Simulation summary

ε-Fe$_5$Al$_8$, substitutional Zn on the Fe site (13-fold site), on 1 of 10 sublattice sites / PET-OMat-S (machine-learned potential) / substitution energy: 0.30 eV
Y$_5$Co$_2$Si [Fmmm], substitutional La on the Y site (5-fold site), on 1 of 20 sublattice sites / optB88-vdW (remark: doubtful: it includes the strain energy of another functional's geometry) / substitution energy: 0.35 eV
La$_3$IrPt [C2/m], substitutional Cu on the Pt site, on 1 of 6 sublattice sites / BEEF-vdW (remark: doubtful: it includes the strain energy of another functional's geometry) / substitution energy: 2.21 eV
Mg$_2$Pt$_6$B [Fm$\bar{3}$m], substitutional Cd on the Mg site, on 1 of 8 sublattice sites / PBEsol / substitution energy: 1.43 eV
Bi$_2$OS$_2$ [Cmme], substitutional P on the S site (4-fold site), on 1 of 12 sublattice sites / rVV10 / substitution energy: 1.96 eV
BaSnO3 [Imma], Sr substituting for Ba, 1 in 6 / r2SCAN (remark: doubtful) / substitution energy: 0.11 eV
D022 TiAl3 [I4/mmm], Mn substituting for Al (site 1 of 2), 1 in 27 / PET-OMat-S (machine-learned potential) / substitution energy: 1.04 eV
Mg$_{12}$PtIn$_3$ [P4/mmm], substitutional Cd on the In site (site 2 of 2), on 1 of 6 sublattice sites / rMS-RPBEl (remark: doubtful: it includes the strain energy of another functional's geometry) / substitution energy: 0.09 eV